Calculated properties

| compound | case | theory | remark | a-axis Born effective charge averaged over the La atoms [e] | average Born effective charge of La along the b axis [e] | average Born effective charge of La along the c axis [e] | a-axis Born effective charge averaged over the Lu atoms [e] | average Born effective charge of Lu along the b axis [e] | average Born effective charge of Lu along the c axis [e] |
|---|---|---|---|---|---|---|---|---|---|
| perovskite phase of LaLuO3 | biaxially strained (111) film, ε = -2%, space group P21/c, pseudo-cubic frame with a ≤ b ≤ c | PBEsol on r2SCAN+rVV10 geometries | not checked against measurements | 3.82 | 4.31 | 4.31 | 3.80 | 3.86 | 3.86 |